Simulation summary

An In atom (bonded to 4 O; to 5 O without the defect; 3.34 Å from the defect) at two interstitial H from a split H2 (charge 0; as one H on metal and a hydroxyl; the metals nearest to either H are In at 1.7 Å, In at 2.7 Å, In at 2.8 Å, In at 2.9 Å and In at 3.2 Å) in a-In2O3 was studied in LAK on r2SCAN geometries (remark: such values missed their lab check, which had only other elements; a learned potential made the glass; includes a lasting rearrangement of the glass), where its ¹¹⁵In NMR quadrupolar coupling parameter C_Q equals 289 MHz.

An In atom (bonded to 5 O; 2.65 Å from the defect) at interstitial H (charge -1; as a hydroxyl; nearest metals Zn at 2.2 Å, In at 2.4 Å, In at 2.5 Å, In at 2.7 Å and In at 3.1 Å) in amorphous InZnO_x (In/Zn = 5/1) was studied in r2SCAN (remark: such values missed their lab check, which had only other elements; a learned potential made the glass; the structure isn't a minimum in HSE06; it may ionize in a larger cell; metals trap two of the electrons, and in HSE06 such forms are almost never as stable as charge +1; includes a lasting rearrangement of the glass), where its ¹¹⁵In NMR quadrupolar coupling parameter C_Q equals 213 MHz and its electric field gradient asymmetry parameter equals 0.16.

Within HSE06 on r2SCAN geometries, an In atom (bonded to 5 O; 2.95 Å from the defect) at interstitial H (charge -1; as H on metal; nearest metals In at 1.8 Å, Ga at 2.3 Å, Ga at 2.5 Å, In at 3.0 Å and In at 3.1 Å) in amorphous InGaO_x (In/Ga = 1/2) (remark: such values missed their lab check, which had only other elements; a learned potential made the glass; usually not the lowest form at this charge; the sign means little, as η is near 1) is found to have a ¹¹⁵In NMR quadrupolar coupling parameter C_Q of 324 MHz.

Within r2SCAN, an In atom (bonded to 5 O; 3.65 Å from the defect) at interstitial H (charge -1; as a hydroxyl; nearest metals In at 2.8 Å, In at 2.9 Å, Ga at 2.9 Å, In at 3.0 Å and In at 3.1 Å) in amorphous InGaO_x (In/Ga = 2/1) (remark: such values missed their lab check, which had only other elements; a learned potential made the glass; metals trap two of the electrons, and in HSE06 such forms are almost never as stable as charge +1; includes a lasting rearrangement of the glass) is found to have a ¹¹⁵In NMR quadrupolar coupling parameter C_Q of 259 MHz and an electric field gradient asymmetry parameter of 0.87.

Within r2SCAN with semicore states, an In atom (bonded to 6 O at 2.11 to 2.53 Å) in amorphous mixed oxide of indium, gallium and zinc in the atomic proportions 2:1:3 (defect-free, quenched sample 6) (remark: such values missed their lab check, which had only other elements; a learned potential made the glass) is found to have a ¹¹⁵In NMR quadrupolar coupling parameter C_Q of 162 MHz.

Within LAK on r2SCAN geometries, an In atom (bonded to 6 O; 3.60 Å from the defect) at an O vacancy (charge 0; the missing O was bonded to 3 In and 1 Ga; nearest metals In at 1.7 Å, In at 2.0 Å, Ga at 2.4 Å, In at 2.7 Å and In at 3.6 Å) in amorphous InGaO_x (In/Ga = 3/1) (remark: such values missed their lab check, which had only other elements; a learned potential made the glass) is found to have a ¹¹⁵In NMR quadrupolar coupling parameter C_Q of 189 MHz.

Within r2SCAN, an In atom (bonded to 6 O; to 7 O without the defect; 2.45 Å from the defect) at an O vacancy (charge +2; the missing O was bonded to 2 In and 2 Zn; nearest metals Zn at 2.4 Å, In at 2.5 Å, Zn at 2.7 Å, In at 2.8 Å and Zn at 2.9 Å) in amorphous InZnO_x (In/Zn = 1/1) (remark: such values missed their lab check, which had only other elements; a learned potential made the glass) is found to have a ¹¹⁵In NMR quadrupolar coupling parameter C_Q of -168 MHz and an electric field gradient asymmetry parameter of 0.30.

Within r2SCAN, an In atom (with a share of the trapped electrons; neighbours O at 2.11, 2.11 and 2.19 Å; nearest metal Ga at 2.62 Å; 1.33 Å from the defect) at an O vacancy with one H 2.7 Å away (charge -1; as H on metal; the missing O was bonded to 1 In, 1 Ga and 1 Zn; the metals nearest to the vacant site are In at 1.3 Å, Ga at 1.6 Å, Zn at 2.7 Å, In at 3.1 Å and Ga at 3.4 Å) in amorphous InGaZnO4 generated with a cooling rate of 270 K/ps (remark: such values missed their lab check, which had only other elements; a learned potential made the glass; metals trap two of the electrons, and in HSE06 such forms are almost never as stable as charge +1) is found to have a ¹¹⁵In NMR quadrupolar coupling parameter C_Q of -283 MHz and an electric field gradient asymmetry parameter of 0.61.

An In atom (bonded to 5 O at 2.03 to 2.28 Å) in amorphous In-Zn oxide (In:Zn = 1:2) (defect-free, quenched sample 4) was studied in r2SCAN with semicore states (remark: such values missed their lab check, which had only other elements; a learned potential made the glass), where its ¹¹⁵In NMR quadrupolar coupling parameter C_Q equals 114 MHz.

An In atom (bonded to 4 O and 1 H; to 5 O without the defect; 2.03 Å from the defect) at an O vacancy holding one H (charge +1; as H on metal; the missing O was bonded to 3 In and 1 Zn; nearest metals In at 2.1 Å, Zn at 2.4 Å, In at 2.6 Å, In at 2.7 Å and In at 3.0 Å) in amorphous InZnO_x (In/Zn = 2/1) was studied in r2SCAN (remark: such values missed their lab check, which had only other elements; a learned potential made the glass; includes a lasting rearrangement of the glass), where its ¹¹⁵In NMR quadrupolar coupling parameter C_Q equals -164 MHz and its electric field gradient asymmetry parameter equals 0.21.

An In atom (bonded to 5 O at 2.03 to 2.24 Å) in amorphous In-Ga-Zn oxide (In:Ga:Zn = 2:3:1) (defect-free, quenched sample 4) was studied in LAK on r2SCAN geometries (remark: such values missed their lab check, which had only other elements; a learned potential made the glass; the sign means little, as η is near 1), where its ¹¹⁵In NMR quadrupolar coupling parameter C_Q equals -308 MHz.

An In atom (bonded to 6 O at 2.11 to 2.30 Å) in amorphous In-Ga-Zn oxide (In:Ga:Zn = 1:1:2) (defect-free, quenched sample 7) was studied in LAK on r2SCAN geometries (remark: such values missed their lab check, which had only other elements; a learned potential made the glass; the sign means little, as η is near 1), where its ¹¹⁵In NMR quadrupolar coupling parameter C_Q equals 98 MHz.